Calculated properties

a trigonal InGaP2(11-20) slab (space group P3m1) (4.0 Å film) was studied in DFT-PBE, where its surface energy equals 0.43 J/m2.
Within DFT-PBEsol, the (001) surface of TaGaAs (space group C2) (11.3 Å film) is found to have a surface energy of 1.76 J/m2.
Within PBE+D3(BJ), monoclinic Bi2Sb4Te9 (space group C2/m) is found to have a formation energy of -0.16 eV/atom.
monoclinic Ti2CSi (space group P21/m) was studied in DFT-PBE, where its density of states within about 0.2 eV of the Fermi level equals 0.521 states/eV per atom.
Within HSE06@PBE, a freestanding sheet of rhombohedral tungsten disulfide (4 layers) is found to have a theoretical smallest direct gap of 2.231 eV. In experiments on bulk WS2 (3R, R3m), the smallest direct gap is 2.06 eV (77 K, A exciton transition energy, exciton binding not added).
Within DFT (LDA), the v(N)[0] defect in zinc blende gallium nitride (space group F-43m) (32-atom cell) (remark: doubtful) is found to have a net spin moment of the cell of 0.329 μB and a largest spin moment on one atom of 0.008 μB.
A sheet of CdZnCl4 was studied in revPBE+D3, where its ionization energy equals 7.91 eV.
a monoclinic Fe2Ni3(100) slab (space group C2/m) (3.5 Å film) was studied in DFT (LDA), where its net magnetic moment equals 1.49 μB/atom.
Within DFT-PBEsol, Mg2ZnO3 (space group Immm) is found to have a volume of 9.5 Å³/atom.
Within DFT-PBE, a freestanding sheet of Hf3Se5S is found to have a mean distance to the nearest neighbour of 2.623 Å, a height between the outermost atoms of 3.171 Å, a lattice constant a of 6.488 Å, a mean distance from S to its 3 nearest neighbours of 2.545 Å and a mean distance from Se to its 3 nearest neighbours of 2.686 Å.
Within DFT-r2SCAN, monoclinic Hg6MgZnS6Se2 (space group Cm) is found to have a hole mass (harmonic mean over directions) of 0.155 m_e and an energy of mixing from Hg3ZnS3Se and Hg3MgS3Se in the Pm structure of 0.407 meV/atom.
orthorhombic Ag3CuAu2In2 (space group Pmm2) was studied in PET-OMat-S (machine-learned potential), where its volume equals 18.9 Å³/atom.
a rhombohedral NaKCl2(11-20) slab (space group R-3m) (10.6 Å film) was studied in HSE06@PBE, where its ionization energy equals 6.98 eV.
Within DFT (LDA), a hexagonal MgBi(11-20) slab (space group P-6m2) (5.5 Å film) is found to have a density of states within about 0.2 eV of the Fermi level of 0.462 states/eV per atom.
Within DFT-PBE, a rutile iridium oxide(100) slab (11.4 Å film) is found to have a work function of 6.17 eV.
tetragonal In4As2PSb (space group P-42m) was studied in DFT-r2SCAN, where its transverse speed of sound in a polycrystal equals 2.238 km/s and its elastic Debye temperature equals 240.8 K.